GGA-PBE gives calcium cobalt tungsten sulfide (Ca₂CoWS₆) (Fm-3m, No. 225) (at p = 8 GPa) a largest spin moment on one atom of 0.736 μB.
GGA-PBE gives Ni₄SiGeO₈ (F-43m, No. 216) ((001) in-plane biaxial strain of -1.5%) a largest spin moment on one atom of 1.562 μB, an energy relative to the unstrained cell of 4.777 meV/atom and a mean in-plane stress, positive in tension of -5.022 GPa.